Calculated properties

Formula; Space group; System; Theory; Result
ordered W0.5Mo0.5S1.5Se0.5; P3m1; +1% biaxial strain in the (0001) plane; PBE+D3(BJ); "strain energy 2.856 meV per atom; mean in-plane stress σ∥ (positive = tensile) 2.663 GPa"
Ti3NbCo8; R3m; -1.5% biaxial strain in the (11-20) plane; PBEsol; "strain energy 8.754 meV per atom; mean in-plane stress σ∥ (positive = tensile) -7.395 GPa"
B1 InN; -; +0.75% biaxial strain in the (001) plane; PBEsol; "strain energy 1.177 meV per atom; mean in-plane stress σ∥ (positive = tensile) 2.139 GPa"
α-CuAlCl4; -; +1% uniaxial strain along [001], other dimensions held; PBEsol; "strain energy 0.091 meV per atom; uniaxial normal stress (compression negative) 0.274 GPa"